Crystal  Space group  Case  Theory  Remark  Result
B3AlN2As2  Pm, #6  -  HSE06 hybrid DFT  -  computed smallest direct gap 0.650 eV
C8H8N2O2  C2/c, #15  at 4.5 GPa  r²SCAN+D4  doubtful  hole mass (harmonic mean over directions) 2.208 m_e